First-principles data

Within r²SCAN, intermetallic Ag₆GaSn in P4/mmm is found to have an elastic constant (C11) of 106 GPa, an elastic constant (C12) of 88.6 GPa, an elastic constant (C13) of 83.2 GPa, an elastic constant (C33) of 107 GPa, an elastic constant (C44) of 32.2 GPa and an elastic constant (C66) of 36.1 GPa.
ordered Ta₀.₅Nb₁.₅Se in C2/m was studied in r²SCAN, where its elastic constant (C11) equals 205 GPa, its elastic constant (C12) equals 80.0 GPa, its elastic constant (C13) equals 94.7 GPa, its elastic constant (C22) equals 236 GPa, its elastic constant (C23) equals 91.9 GPa and its elastic constant (C33) equals 219 GPa.